Calculations on CsLiTe2 (No. 194) with MACE-MPA-0 (machine-learned potential) yield a lowest optical phonon at the zone centre (negative if imaginary) of -27.61 cm⁻¹.
Calculations on CoRh (No. 187) with rSCAN yield a density of states within about 0.2 eV of the Fermi level of 0.821 states/eV per atom, a mean Fermi velocity of 4.476 10⁵ m/s, a spin polarisation near the Fermi level of -48.88 % and a largest spin moment on one atom of 2.167 μB.
Calculations on rhombohedral BaO3Ti with HSE06 yield a theoretical smallest direct gap of 4.150 eV. In the lab, BaO3Ti (tetragonal, P4mm) shows a smallest direct gap of 3.13 eV (single crystal, 298 K, from k^2 extrapolation, optical absorption edge).
With rVV10, we obtain for B2 PdCu (Pm-3m) a mean Fermi velocity of 3.729 10⁵ m/s.